First-principles data

K5OBr2Cl (Immm) by r2SCAN+rVV10 -> mean Bader charge (K) 0.81 e, mean Bader charge (O) -1.51 e, mean Bader charge (Br) -0.84 e, mean Bader charge (Cl) -0.88 e
Rb2ZnPd2O6 (C2/m) by r2SCAN shifted to the HSE06 gap -> refractive index at long wavelengths 2.29, electronic permittivity 5.24, refractive index at 589 nm 2.44, birefringence at long wavelengths 0.343, birefringence at 589 nm 0.427, Abbe number 10
potassium hexachlorotungstate(V) (KWCl6) (C2/c) by HSE06 -> sizes of the largest moments within atomic spheres (W) 0.59 μB
Pd6In2P (P-62m) by r2SCAN -> nearest neighbours (Pd–P) 2.39 Å, nearest neighbours (Pd–In) 2.73 Å
Tl2AgICl6 (C2/m) by HSE06 -> calculated band gap 1.62 eV
Mn6Ga2C (P4/mmm) by r2SCAN -> magnetisation 0.49 T, spin polarisation at Fermi level -17 %
Y2PtIn (P4/mmm) by r2SCAN -> interband ε2 (3 eV) 13, interband ε2 (5 eV) 9.0
Ta4ZnC3 (P63/mmc) by r2SCAN -> nearest neighbours (Ta–C) 2.16 Å, nearest neighbours (Ta–Zn) 2.83 Å
RbCu(CO3)2 (R-3) by r2SCAN -> effective density of valence states at 300 K 7.1e+20 per cm³, distance to the next valence band of its spin 0.10 eV, distance to the valence top of the other spin 0.01 eV
NiIrPt6 (I4/mmm) by r2SCAN -> states at Fermi level with spin-orbit coupling 1.20 per eV per atom, cohesive energy with spin-orbit coupling 5.24 eV/atom
C8H16B2CaN4 (Ccce) by r2SCAN+rVV10 -> nearest neighbours (C–H) 1.08 Å, nearest neighbours (B–H) 1.22 Å, nearest neighbours (C–N) 1.34 Å, nearest neighbours (Ca–H) 2.30 Å
LaScZn2In2 (P3m1) by r2SCAN -> quadrupole coupling size (Sc) 9.34 MHz, highest NQR line (Sc) 2.00 MHz